DFT (r2SCAN) run on ZnLi2SiS4 (Pc) finished: volume = 19.4 Å³ per atom